Simulation summary

Crystal & Space group & Case & Method & Remark & Result \\
\hline
Co(CH3C(O)CC(CH3)O)(acac) adsorbed on Co/Si-terminated CoSi2(110) & - & acac: acetylacetonate & r2SCAN+rVV10//rev-vdW-DF2 & the same calculation in rev-vdW-DF2 missed its lab check & formation energy referenced to solid Co and gas-phase CH4, H2O and H2 10.20 eV \\
α-cristobalite SiO2(101) with 4.9 single silanols per nm² & - & band of the antisymmetric deformation of CH3 bonded to Si (4 modes per cell) at the reacting site after the step O-H* + SiMe3(NEt2) → O-SiMe2(NEt2)* + CH4, 1.6 nm² cell & r2SCAN+rVV10 & such values missed their lab check in r2SCAN+rVV10; the product may have lower forms & harmonic vibrational frequency (intensity-weighted average) 1448 cm⁻¹; harmonic frequency with H replaced by D 1043 cm⁻¹ \\
layered hexagonal phase of AlN containing calcium at 4.17% and germanium at 4.17% of the cation sites, constrained to stay flat & - & σ = 0, single SQS configuration, Al44Ca2Ge2N48 & r2SCAN+rVV10 & not checked against measurements & relative energy (wurtzite phase = 0) 242.2 meV per formula unit \\
polar Pca2₁ HfO2 containing Be on 3.12% of cation sites together with compensating O-site vacancies on 1.56% of O sites & - & on a (111) polar-phase template at 0% epitaxial strain, in its own energetically favored orientation, one Hf31BeO63 quasirandom configuration & r2SCAN+rVV10 & - & Q_Bader(Be), mean 1.76 e; Q_Bader(Hf), mean 2.73 e; Q_Bader(O), mean -1.37 e \\
MgZnO2 (Pmc21) with H replacing 6.25% of the O atoms, i.e. 2.6×10²¹ H atoms per cm³ & - & ordered alloy, periodic array of neutral dopants, site beside 2 Mg and 2 Zn, at the undoped r2SCAN lattice, site symmetry m, no spin-orbit coupling & HSE06 on r2SCAN geometries & not checked against measurements; another form is close in energy, and other methods may prefer it & free electrons per dopant 1 \\
NO adsorbed on CH2CHCH2-precovered Ru(0001) with 2.9 CH2CHCH2 per nm² & - & A = 1.02 nm² & rev-vdW-DF2 & - & shortest interfacial N–Ru bond, adsorbate N to surface Ru 2.02 Å; N-O bond length of the adsorbed species 1.25 Å \\
amorphous phase of In-Ga-Zn-O with 3:1:1 cation stoichiometry & - & O atom (bonded to 2 In and 2 Zn; 3.28 Å from the defect) at interstitial H (charge -1; as a hydroxyl; nearest metals Ga at 2.5 Å, In at 2.6 Å, In at 2.7 Å, Zn at 2.8 Å and In at 2.8 Å) & r2SCAN & such values missed their lab check; a learned potential made the glass; it may ionize in a larger cell; metals trap two of the electrons, and in HSE06 such forms are almost never as stable as charge +1 & ¹⁷O quadrupole coupling constant (C_Q) 2.60 MHz; quadrupole asymmetry parameter η 0.66 \\
reaction Rh(EtCp)(chd)* → Rh(cyclo[CH2CHCHCHCHCH])(EtCp)* + H* on Rh(111) precovered with 7.6 CO per nm² & - & 1.57 nm² cell, chd: 1,3-cyclohexadiene & harmonic transition-state theory on RPBE//rev-vdW-DF2 & may be too fast, as any rise to the separated fragments isn't counted; the reactant is unbound in this method, so this means little & log10 of the forward rate constant in s⁻¹ at 200 °C 13.0; log10 of the forward rate constant in s⁻¹ at 300 °C 13.1; log10 of the forward rate constant in s⁻¹ at 400 °C 13.1 \\
amorphous Ga-Zn-O with Ga:Zn = 1:1 & - & Ga atom (bonded to 4 O; 3.62 Å from the defect) at an O vacancy (charge +2; the missing O was bonded to 2 Ga and 1 Zn; nearest metals Ga at 1.7 Å, Ga at 2.0 Å, Zn at 2.3 Å, Ga at 2.6 Å and Ga at 2.7 Å) & r2SCAN & not checked against measurements; a learned potential made the glass; without the cell's charged background, about 0.2 eV higher per unit of positive charge; with the core hole its sign may differ & initial-state ΔBE(Ga 1s) vs. the Ga mean in the defect-free film 0.29 eV; initial-state contribution to the Ga 1s binding energy shift, referenced to the same atom with no defect present 0.07 eV \\
PtAl2 & Fm-3m & oxygen in an interstitial position, after kicking one platinum atom out of its site & r2SCAN & another form has nearly the same energy & displacement of the O atom from the nearest ideal Pt lattice site 1.12 Å \\
amorphous phase of In-Ga-Zn-O with 2:1:2 cation stoichiometry & - & O atom (bonded to 2 In and 1 Ga; 3.12 Å from the defect) at interstitial H (charge -1; as H on metal; nearest metals Ga at 1.7 Å, In at 1.8 Å, Zn at 3.0 Å, In at 3.0 Å and Zn at 3.1 Å) & HSE06 on r2SCAN geometries & such values missed their lab check; a learned potential made the glass; usually not the lowest form at this charge; includes a lasting rearrangement of the glass & ¹⁷O quadrupole coupling constant (C_Q) 5.50 MHz \\
monoclinic HfO2 & P2_1/c & barium substituting for hafnium paired with an oxygen vacancy, charge -3, spin 1/2, on the O site with 3 Hf at a mean 2.08 Å, about C1 symmetry, nucleus: Hf with 7 O at 2.11 to 2.24 Å, 3.23 Å from the atom with the most spin & r2SCAN on HSE06 geometries & - & spin density integrated over the atom's Voronoi cell 0.110 electrons \\
Ni(CH2CHCH2)2 adsorbed on the Al/Ni-terminated (110) surface of NiAl precovered with Al at 12.8 nm⁻² & - & A = 0.94 nm² & optB88-vdW//rev-vdW-DF2 & the same calculation in rev-vdW-DF2 missed its lab check on clean surfaces; the surface itself rearranges & adsorption energy (negative values indicate binding) -2.09 eV \\
InP & - & nitrogen substituting for phosphorus paired with a phosphorus vacancy, charge 0, spin 1/2, about C1 symmetry, nucleus: In with 1 N at 2.23 Å and 3 P at 2.58 to 2.59 Å, 3.72 Å from the atom with the most spin & HSE06 & this charge is never the stable one & spin density integrated over the atom's Voronoi cell 0.018 electrons; net s-electron spin within the atom's projector augmented-wave sphere 0.007 electrons; site-projected net spin of p character (PAW sphere) 0.013 electrons; d contribution to the site's PAW-sphere spin magnetisation 0.002 electrons \\
gas-phase TaCl4(Me-amd) → TaCl4 + Me-amd & - & Me-amd: N,N'-dimethylacetamidinato & r2SCAN-D4//ωB97X-D3(BJ) & not checked against measurements & bond dissociation energy at 0 K 3.94 eV \\
ZnF2(110) slab with one more ZnF2 unit & - & ligand transfer F* + Hhfac → hfac* + HF, which hands hfac to the added Zn atom (originally bonded to 5 F), cell area 1.65 nm² & ωB97M-V//r2SCAN+rVV10 & r2SCAN+rVV10 missed its lab check on barriers & activation energy from the adsorbed state 0.66 eV; transition-state energy relative to the separated reactants -0.75 eV; backward barrier from the adsorbed product state 0.49 eV \\